Simulation summary

HSE06 hybrid DFT predicts that calcium thiosilicate in P2_1, no. 4 has a theoretical min. direct gap of 4.06 eV and a theoretical electronic band gap E_g with SOC included of 3.95 eV.